Simulation summary

Compound  Case  Method  Remark  Nuclear quadrupole coupling constant C_Q of ⁶⁷Zn [MHz]
amorphous InGaZnO4 generated with a cooling rate of 270 K/ps  Zn atom (bonded to 4 O at 1.92 to 2.15 Å), defect-free, melt-quenched sample 7  HSE06 on r²SCAN geometries  such values missed their lab check; a learned potential made the glass  30.6